Simulation summary

Crystal  Symmetry  Functional  Total magnetic moment per atom [Bohr magnetons per atom]
LiBe₂BO₄  No. 121  DFT-r2SCAN  0.00